Simulation summary

According to transition-state theory on ωB97M(2)//PBE0-D3(BJ), the gas-phase reaction SnCp2 + H2O → SnCp(OH) + CpH (remark: not checked against measurements; the barrier from the reactants' complex may be much higher) has a log10 of the rate per molecule in s⁻¹ under 100 Pa of the co-reactant (200 °C) of -3.2, a log10 of the rate per molecule in s⁻¹ under 100 Pa of the co-reactant (300 °C) of -2.1 and a log10 of the rate per molecule in s⁻¹ under 100 Pa of the co-reactant (400 °C) of -1.4.
At the transition-state theory on PBE0-D3(BJ) level, the gas-phase reaction Co(acac)3 + HF → CoF(acac)2 + Hacac (acac: acetylacetonato) (remark: not checked against measurements; the products need a change of spin; the barrier from the reactants' complex may be much higher) shows a log10 of the rate per molecule in s⁻¹ under 100 Pa of the co-reactant (200 °C) of -6.4, a log10 of the rate per molecule in s⁻¹ under 100 Pa of the co-reactant (300 °C) of -4.6 and a log10 of the rate per molecule in s⁻¹ under 100 Pa of the co-reactant (400 °C) of -3.3.
According to transition-state theory on ωB97M-V//PBE0-D3(BJ), the gas-phase reaction Si(OH)(OtBu)3 + NH3 → Si(NH2)(OH)(OtBu)2 + tBuOH (remark: not checked against measurements; the barrier from the reactants' complex may be much higher) has a log10 of the rate per molecule in s⁻¹ under 100 Pa of the co-reactant (200 °C) of -13.1, a log10 of the rate per molecule in s⁻¹ under 100 Pa of the co-reactant (300 °C) of -10.5 and a log10 of the rate per molecule in s⁻¹ under 100 Pa of the co-reactant (400 °C) of -8.7.
At the transition-state theory on r2SCAN-D4//PBE0-D3(BJ) level, the gas-phase reaction NiCp2 + H2O → NiCp(OH) + CpH (remark: not checked against measurements; the saddle lies below the separated products; the barrier from the reactants' complex may be much higher) shows a log10 of the rate per molecule in s⁻¹ under 100 Pa of the co-reactant (200 °C) of -6.7, a log10 of the rate per molecule in s⁻¹ under 100 Pa of the co-reactant (300 °C) of -5.0 and a log10 of the rate per molecule in s⁻¹ under 100 Pa of the co-reactant (400 °C) of -3.7.
According to transition-state theory on PBE0-D3(BJ), the gas-phase reaction MoBr5 + SiH4 → MoHBr4 + SiH3Br (remark: not checked against measurements) has a log10 of the rate per molecule in s⁻¹ under 100 Pa of the co-reactant (200 °C) of -2.5, a log10 of the rate per molecule in s⁻¹ under 100 Pa of the co-reactant (300 °C) of -1.6 and a log10 of the rate per molecule in s⁻¹ under 100 Pa of the co-reactant (400 °C) of -1.1.
According to transition-state theory on PBE0-D3(BJ), the gas-phase reaction SiMe(NMe2)3 + NH3 → SiMe(NH2)(NMe2)2 + HNMe2 (remark: not checked against measurements; the barrier from the reactants' complex may be much higher) has a log10 of the rate per molecule in s⁻¹ under 100 Pa of the co-reactant (200 °C) of -14.5, a log10 of the rate per molecule in s⁻¹ under 100 Pa of the co-reactant (300 °C) of -11.6 and a log10 of the rate per molecule in s⁻¹ under 100 Pa of the co-reactant (400 °C) of -9.6.
According to transition-state theory on ωB97M-V//PBE0-D3(BJ), the gas-phase reaction Ag(Me-amd) + H2O → Ag(OH) + HMe-amd (Me-amd: N,N'-dimethylacetamidinato) (remark: not checked against measurements; the saddle lies below the separated products; the reactants first form a complex; the barrier from the reactants' complex may be much higher) has a log10 of the rate per molecule in s⁻¹ under 100 Pa of the co-reactant (200 °C) of 2.3, a log10 of the rate per molecule in s⁻¹ under 100 Pa of the co-reactant (300 °C) of 3.2 and a log10 of the rate per molecule in s⁻¹ under 100 Pa of the co-reactant (400 °C) of 3.9.
At the transition-state theory on PBE0-D3(BJ) level, the gas-phase reaction Ge(NMe2)4 + HF → GeF(NMe2)3 + HNMe2 (remark: not checked against measurements; the reactants first form a complex; the barrier from the reactants' complex may be much higher) shows a log10 of the rate per molecule in s⁻¹ under 100 Pa of the co-reactant (200 °C) of 2.8, a log10 of the rate per molecule in s⁻¹ under 100 Pa of the co-reactant (300 °C) of 2.8 and a log10 of the rate per molecule in s⁻¹ under 100 Pa of the co-reactant (400 °C) of 2.8.
At the transition-state theory on PBE0-D3(BJ) level, the gas-phase reaction CrCp2 + NH3 → CrCp(NH2) + CpH (remark: not checked against measurements; a ground state's spin is unsure; the products need a change of spin; the barrier from the reactants' complex may be much higher) shows a log10 of the rate per molecule in s⁻¹ under 100 Pa of the co-reactant (200 °C) of -15.3, a log10 of the rate per molecule in s⁻¹ under 100 Pa of the co-reactant (300 °C) of -12.2 and a log10 of the rate per molecule in s⁻¹ under 100 Pa of the co-reactant (400 °C) of -10.0.
According to transition-state theory on r2SCAN-D4//PBE0-D3(BJ), the gas-phase reaction Mo(iPr-amd)3 + NH3 → Mo(NH2)(iPr-amd)2 + HiPr-amd (iPr-amd: N,N'-diisopropylacetamidinato) (remark: not checked against measurements; the saddle lies below the separated products; a ground state's spin is unsure; the barrier from the reactants' complex may be much higher) has a log10 of the rate per molecule in s⁻¹ under 100 Pa of the co-reactant (200 °C) of -1.1, a log10 of the rate per molecule in s⁻¹ under 100 Pa of the co-reactant (300 °C) of 0.5 and a log10 of the rate per molecule in s⁻¹ under 100 Pa of the co-reactant (400 °C) of 0.7.
According to transition-state theory on ωB97M-V//PBE0-D3(BJ), the gas-phase reaction GaMe2Cl + H2O → GaMeCl(OH) + CH4 (remark: not checked against measurements; the barrier from the reactants' complex may be much higher) has a log10 of the rate per molecule in s⁻¹ under 100 Pa of the co-reactant (200 °C) of -4.5, a log10 of the rate per molecule in s⁻¹ under 100 Pa of the co-reactant (300 °C) of -3.2 and a log10 of the rate per molecule in s⁻¹ under 100 Pa of the co-reactant (400 °C) of -2.3.
At the transition-state theory on ωB97M-V//PBE0-D3(BJ) level, the gas-phase reaction Ru(allyl)2(cod) + NH3 → Ru(allyl)(NH2)(cod) + propene (cod: 1,5-cyclooctadiene) (remark: not checked against measurements; the barrier from the reactants' complex may be much higher) shows a log10 of the rate per molecule in s⁻¹ under 100 Pa of the co-reactant (200 °C) of -14.2, a log10 of the rate per molecule in s⁻¹ under 100 Pa of the co-reactant (300 °C) of -11.2 and a log10 of the rate per molecule in s⁻¹ under 100 Pa of the co-reactant (400 °C) of -9.0.
According to transition-state theory on r2SCAN-D4//PBE0-D3(BJ), the gas-phase reaction MgCp2 + NH3 → MgCp(NH2) + CpH (remark: not checked against measurements; the saddle lies below the separated products; the barrier from the reactants' complex may be much higher) has a log10 of the rate per molecule in s⁻¹ under 100 Pa of the co-reactant (200 °C) of -4.8, a log10 of the rate per molecule in s⁻¹ under 100 Pa of the co-reactant (300 °C) of -3.4 and a log10 of the rate per molecule in s⁻¹ under 100 Pa of the co-reactant (400 °C) of -2.3.
According to transition-state theory on ωB97M(2)//PBE0-D3(BJ), the gas-phase reaction Sc(NMe2)3 + NH3 → Sc(NH2)(NMe2)2 + HNMe2 (remark: not checked against measurements; the saddle lies below the separated products; the reactants first form a complex; the barrier from the reactants' complex may be much higher) has a log10 of the rate per molecule in s⁻¹ under 100 Pa of the co-reactant (400 °C) of 6.9.
According to transition-state theory on r2SCAN-D4//PBE0-D3(BJ), the gas-phase reaction GaMe2(OiPr) + HF → GaMeF(OiPr) + CH4 (remark: not checked against measurements; the barrier from the reactants' complex may be much higher) has a log10 of the rate per molecule in s⁻¹ under 100 Pa of the co-reactant (200 °C) of 0.8, a log10 of the rate per molecule in s⁻¹ under 100 Pa of the co-reactant (300 °C) of 1.1 and a log10 of the rate per molecule in s⁻¹ under 100 Pa of the co-reactant (400 °C) of 1.3.
At the transition-state theory on PBE0-D3(BJ) level, the gas-phase reaction WOCl4 + H2O → WOCl3(OH) + HCl (remark: not checked against measurements; the barrier from the reactants' complex may be much higher) shows a log10 of the rate per molecule in s⁻¹ under 100 Pa of the co-reactant (200 °C) of 0.6, a log10 of the rate per molecule in s⁻¹ under 100 Pa of the co-reactant (300 °C) of 1.0 and a log10 of the rate per molecule in s⁻¹ under 100 Pa of the co-reactant (400 °C) of 1.3.
According to transition-state theory on CCSD(T)//PBE0-D3(BJ), the gas-phase reaction BiMe3 + H2O → BiMe2(OH) + CH4 (remark: not checked against measurements; the barrier from the reactants' complex may be much higher) has a log10 of the rate per molecule in s⁻¹ under 100 Pa of the co-reactant (200 °C) of -15.3, a log10 of the rate per molecule in s⁻¹ under 100 Pa of the co-reactant (300 °C) of -12.1 and a log10 of the rate per molecule in s⁻¹ under 100 Pa of the co-reactant (400 °C) of -9.8.
According to transition-state theory on ωB97M(2)//PBE0-D3(BJ), the gas-phase reaction La(OEt)3 + H2O → La(OH)(OEt)2 + EtOH (remark: not checked against measurements; the saddle lies below the separated products; the reactants first form a complex; the barrier from the reactants' complex may be much higher) has a log10 of the rate per molecule in s⁻¹ under 100 Pa of the co-reactant (400 °C) of 6.7.
According to transition-state theory on r2SCAN-D4//PBE0-D3(BJ), the gas-phase reaction GeCl4 + H2O → GeCl3(OH) + HCl (remark: not checked against measurements; the barrier from the reactants' complex may be much higher) has a log10 of the rate per molecule in s⁻¹ under 100 Pa of the co-reactant (200 °C) of -5.6, a log10 of the rate per molecule in s⁻¹ under 100 Pa of the co-reactant (300 °C) of -4.1 and a log10 of the rate per molecule in s⁻¹ under 100 Pa of the co-reactant (400 °C) of -3.0.
At the transition-state theory on ωB97M(2)//PBE0-D3(BJ) level, the gas-phase reaction Ga(NEtMe)3 + HF → GaF(NEtMe)2 + HNEtMe (remark: not checked against measurements; the reactants first form a complex; the barrier from the reactants' complex may be much higher) shows a log10 of the rate per molecule in s⁻¹ under 100 Pa of the co-reactant (300 °C) of 6.2 and a log10 of the rate per molecule in s⁻¹ under 100 Pa of the co-reactant (400 °C) of 5.5.
At the transition-state theory on ωB97M-V//PBE0-D3(BJ) level, the gas-phase reaction V(NEt2)4 + NH3 → V(NH2)(NEt2)3 + HNEt2 (remark: not checked against measurements; the barrier from the reactants' complex may be much higher) shows a log10 of the rate per molecule in s⁻¹ under 100 Pa of the co-reactant (200 °C) of -7.7, a log10 of the rate per molecule in s⁻¹ under 100 Pa of the co-reactant (300 °C) of -6.1 and a log10 of the rate per molecule in s⁻¹ under 100 Pa of the co-reactant (400 °C) of -4.9.
At the transition-state theory on r2SCAN-D4//PBE0-D3(BJ) level, the gas-phase reaction SiMe2(NMe2)2 + HF → SiMeF(NMe2)2 + CH4 (remark: not checked against measurements; the barrier from the reactants' complex may be much higher) shows a log10 of the rate per molecule in s⁻¹ under 100 Pa of the co-reactant (200 °C) of -10.8, a log10 of the rate per molecule in s⁻¹ under 100 Pa of the co-reactant (300 °C) of -8.5 and a log10 of the rate per molecule in s⁻¹ under 100 Pa of the co-reactant (400 °C) of -6.9.
According to transition-state theory on ωB97M-V//PBE0-D3(BJ), the gas-phase reaction TiEt4 + H2S → TiEt3(SH) + C2H6 (remark: not checked against measurements; the barrier from the reactants' complex may be much higher) has a log10 of the rate per molecule in s⁻¹ under 100 Pa of the co-reactant (200 °C) of -3.1, a log10 of the rate per molecule in s⁻¹ under 100 Pa of the co-reactant (300 °C) of -2.3 and a log10 of the rate per molecule in s⁻¹ under 100 Pa of the co-reactant (400 °C) of -1.8.
According to transition-state theory on r2SCAN-D4//PBE0-D3(BJ), the gas-phase reaction LaMe3 + NH3 → LaMe2(NH2) + CH4 (remark: not checked against measurements; the reactants first form a complex; the barrier from the reactants' complex may be much higher; at the collision or kT/h limit) has a log10 of the rate per molecule in s⁻¹ under 100 Pa of the co-reactant (200 °C) of 7.0 and a log10 of the rate per molecule in s⁻¹ under 100 Pa of the co-reactant (300 °C) of 6.9.